{"compound": "β-silicon carbide", "system": "substitutional Cr on the Si site (Cr_Si), neutral defect with 2 unpaired electrons", "method": "HSE06 (partly with r²SCAN force constants) + T-matrix and Boltzmann transport", "remark": "the same calculation in r2SCAN missed its lab check; leaves out scattering by the defect's spin or reorientation; may not be converged in the phonon mesh; from a small supercell, whose images affect the defect strongly", "lattice thermal conductivity at 300 K for a defect concentration of 1 × 10¹⁷ cm⁻³ [W m-1 K-1]": 540, "lattice thermal conductivity κL (300 K, 1e18 defects/cm³) [W m-1 K-1]": 530, "300 K lattice thermal conductivity at a defect density of 1E19 cm-3 [W m-1 K-1]": 465, "phonon thermal conductivity at 300 K and a defect density of 1 × 10²⁰ cm⁻³ [W m-1 K-1]": 297, "κ_lat(300 K) at a defect concentration of 1×10²¹ cm⁻³ [W m-1 K-1]": 142}
{"compound": "α-Ga2O3", "space_group": "R-3c", "system": "Ge on Ga's site, charge +1, no free-carrier scattering, 1e20 defects/cm³", "method": "PBEsol (partly with r²SCAN force constants) + T-matrix and Boltzmann transport", "remark": "the same calculation in r2SCAN missed its lab check on dopants that give free carriers; the defect's scattering is probably a little low", "in-plane (⊥ c) lattice thermal conductivity at 300 K [W m-1 K-1]": 14.8, "κph(300 K) along c [W m-1 K-1]": 15.4}
{"compound": "α-aluminum oxide", "system": "interstitial H (H_i), defects of charge -1 at 1×10²⁰ cm⁻³, no scattering by free electrons or holes, mean over crystal directions", "method": "HSE06 (partly with r²SCAN force constants) + T-matrix and Boltzmann transport", "remark": "the same calculation in r2SCAN missed its lab check on dopants that give free carriers; the defect's scattering is probably a little low", "κL (300 K, massless defect, IFC perturbation only) [W m-1 K-1]": 32.2}
{"compound": "indium gallium zinc oxide (ZnInGaO4)", "space_group": "R3m", "system": "substitutional Ta on the Ga site (Ta_Ga), ordered model, q = +2, n_def = 1×10²⁰ cm⁻³, without phonon-carrier scattering", "method": "r²SCAN + T-matrix and Boltzmann transport", "remark": "this method missed its lab check on dopants that give free carriers; the defect's scattering is probably a little low; the real, disordered material conducts heat much less well", "in-plane (⊥ c) lattice thermal conductivity at 300 K [W m-1 K-1]": 21.4, "κph(300 K) along c [W m-1 K-1]": 17.0}
{"compound": "carbon (C)", "space_group": "Fd-3m", "system": "W substitutional (W_C), neutral defect with 2 unpaired electrons, concentration 1 × 10²⁰ cm⁻³", "method": "PBEsol (partly with r²SCAN force constants) + T-matrix and Boltzmann transport", "remark": "the same calculation in r2SCAN missed its lab check; leaves out scattering by the defect's spin or reorientation; from a small supercell, whose images affect the defect strongly", "phonon thermal conductivity at 300 K with the defect's mass mismatch but unchanged force constants [W m-1 K-1]": 495, "κ_lat at 300 K with the defect modeled as a pure force-constant perturbation [W m-1 K-1]": 681}
{"compound": "cubic indium(III) oxide", "system": "substitutional Al on the In site (Al_In), In site with S6 symmetry, charge state +2, free-carrier scattering neglected", "method": "PBEsol (partly with r²SCAN force constants) + T-matrix and Boltzmann transport", "remark": "the same calculation in r2SCAN missed its lab check on dopants that give free carriers; the defect's scattering is probably a little low; rough, as it's largely extrapolated to long waves; rough, as an atom is too loosely held to be harmonic", "κ_lat(300 K) at a defect concentration of 1×10²¹ cm⁻³ [W m-1 K-1]": 4.67}
{"compound": "aluminum nitride (AlN)", "system": "substitutional P on the Al site (P_Al), 1E20 defects/cc, defect charge +2, free-carrier scattering off", "method": "r²SCAN + T-matrix and Boltzmann transport", "remark": "this method missed its lab check on dopants that give free carriers; the defect's scattering is probably a little low", "in-plane (⊥ c) lattice thermal conductivity at 300 K [W m-1 K-1]": 271, "κph(300 K) along c [W m-1 K-1]": 241}